Calculated properties

Q: What does optB88-vdW give for the (101) surface of Nb2MoGa2 intermetallic (space group P4/mbm, tetragonal) (film 10.9 angstroms in thickness) (remark: doubtful: it includes the strain energy of another functional's geometry)?
A: The specific surface energy is 2.32 J m⁻².

Q: What does PET-MAD-S 1.6+D3(BJ) (machine-learned potential) give for Ca8BiSbTe4Br2 (space group C222, orthorhombic)?
A: The Hill shear modulus is 25.11 GPa, the polycrystalline Young's modulus (Hill) is 61.40 GPa, the frequency of the highest optical mode at Γ in the computed cell is 234.4 cm-1, the enthalpy of mixing ΔH_mix from the Cccm end members Ca4BiTe2Br and Ca4SbTe2Br is 0.736 meV atom⁻¹, the Voigt-Reuss-Hill Poisson ratio ν_VRH is 0.223 and the speed of sound (longitudinal, polycrystalline) is 4.008 km s⁻¹.

Q: What does HSE06 give for a neutral In-on-Ga antisite defect (InGa) (next to 4 Sb) in In3Ga3AsSb5 (space group Cm, monoclinic) (36 atoms/cell)?
A: The DOS near EF (about ±0.4 eV) is 0.041 states/eV per atom.

Task: estimate the r2SCAN result for the (100) surface of tungsten nickel phosphide (W2NiP3) (space group C2/m, monoclinic) (film 6.1 angstroms in thickness).
Answer: specific surface energy 2.42 J m⁻²

Task: estimate the PBEsol result for MgPd2As (space group Pnma).
Answer: Debye temperature ΘD from the average sound velocity 288.7 K

Task: estimate the HSE06 result for a slab model of the (110) surface of barium gold antimonide (Ba2AuSb) (~12 Å thick, indexed on the ordered crystal's axes).
Answer: ionization potential (IP) 3.14 eV

Q: What does SG4 give for the (10-10) surface of Nb2V3Al (space group P63/mmc) (12.7 Å film)?
A: The WF is 3.99 eV.

Task: estimate the r2SCAN result for Cr2Fe5 intermetallic (space group I4/mmm, tetragonal).
Answer: DOS near EF (about ±0.2 eV) 0.685 states/eV per atom, degree of spin polarisation around EF 19.58 % and largest single-site spin moment (m_max) 2.734 μB

Q: What does r2SCAN+D3(BJ) give for AgCl4 (space group C2/m)?
A: The DOS near EF (about ±0.4 eV) is 0.427 states/eV per atom.

Task: estimate the rVV10 result for Ge substituting for Bi in BiAlO3 (space group P4mm) (1 in 8).
Answer: net magnetic moment of the simulation cell (spin only) 1 μB and largest single-site spin moment (m_max) 0.322 μB

Q: What does LDA give for the (110) surface of Ti3Cu2Ga intermetallic (space group P4/mmm, tetragonal) (film 7.9 angstroms in thickness)?
A: The DOS near EF (about ±0.2 eV) is 1.326 states/eV per atom.

Q: What does r2SCAN give for the (001) surface of Mg5Pt6Al intermetallic (space group Immm, orthorhombic) (film 18.7 angstroms in thickness)?
A: The WF is 4.16 eV.